* MgZr intermetallic (P4/nmm): r2SCAN volume 22.9 Å³/atom